Computed values

Ba2CuWO6 in I4/mmm / r2SCAN+U / formation energy per atom -2.5 eV atom⁻¹
Y3Pt4 in R-3 / r2SCAN / net magnetization 0.0 μ_B/atom